RhPt2Au (P4mm) by HSE06 -> calculated energy band gap 0.00 eV
monoclinic NiRhSc3 (P2_1/m) by r2SCAN -> calculated energy band gap 0.00 eV
monoclinic Hf2S4Ti (C2/m) by r2SCAN -> calculated energy band gap 0.00 eV
monoclinic C8H16MnN6O8 (P2_1/c) by HSE06 -> calculated energy band gap 4.71 eV
triclinic Ag8CuF6 (P-1) by HSE06 -> calculated energy band gap 0.00 eV
triclinic Br2Cl6Tl3W (P-1) by HSE06 -> calculated energy band gap 0.88 eV
cubic CoFeNi4S8 (F-43m) by HSE06 -> calculated energy band gap 0.00 eV
tetragonal AuPt6Rh (P4/mmm) by HSE06 -> calculated energy band gap 0.00 eV
trigonal MgO6Pt2 (P-31m) by HSE06 -> calculated energy band gap 0.00 eV
rhombohedral AlCr2MnSe6 (R3) by r2SCAN -> calculated energy band gap 0.00 eV
Cu6TaNbSe8 (F-43m) by HSE06 -> calculated energy band gap 2.30 eV
NaGeVS3 (P21/m) by HSE06 -> calculated energy band gap 1.04 eV